Computed values

AgSc6S4 (space group No. 63) | r2SCAN meta-GGA | plasma frequency: 2.64 eV | rms Fermi velocity: 3.04 ×10⁵ m/s | resistivity times mean free path: 23.4 ×10⁻¹⁶ Ω m² | lowest plasma frequency: 1.90 eV | highest plasma frequency: 3.24 eV | resistivity times mean free path along best axis: 16.4 ×10⁻¹⁶ Ω m²
LaAgIn (space group No. 44) | r2SCAN meta-GGA | plasma frequency: 2.33 eV | rms Fermi velocity: 3.28 ×10⁵ m/s | resistivity times mean free path: 33.4 ×10⁻¹⁶ Ω m² | lowest plasma frequency: 2.14 eV | highest plasma frequency: 2.57 eV | resistivity times mean free path along best axis: 27.2 ×10⁻¹⁶ Ω m²
Y3Cu4Sn4 (space group Immm) | r2SCAN meta-GGA | plasma frequency: 3.15 eV | rms Fermi velocity: 6.45 ×10⁵ m/s | resistivity times mean free path: 33.8 ×10⁻¹⁶ Ω m² | lowest plasma frequency: 2.50 eV | highest plasma frequency: 3.81 eV | resistivity times mean free path along best axis: 24.3 ×10⁻¹⁶ Ω m²
SrIrGa4 (space group No. 63) | r2SCAN meta-GGA | plasma frequency: 4.43 eV | rms Fermi velocity: 6.13 ×10⁵ m/s | resistivity times mean free path: 16.4 ×10⁻¹⁶ Ω m² | lowest plasma frequency: 3.51 eV | highest plasma frequency: 5.55 eV | resistivity times mean free path along best axis: 10.5 ×10⁻¹⁶ Ω m²